Calculated properties

PBEsol on r²SCAN geometries gives Sn in solid solution in cubic rhodium aluminide (RhAl) (space group Pm-3m, #221) (rich limits set by the pure elements or spontaneous vacancies, ignoring other compounds) (remark: the same calculation in r2SCAN missed its lab check; may not be converged with the cell's size; this route is in doubt) an activation energy for Rh-vacancy-mediated diffusion at equilibrium under Rh-rich conditions, referenced to the most stable site of 9.75 eV and an equilibrium activation energy for diffusion by the Rh vacancy mechanism, relative to its most stable site (Al-rich limit) of 3.94 eV.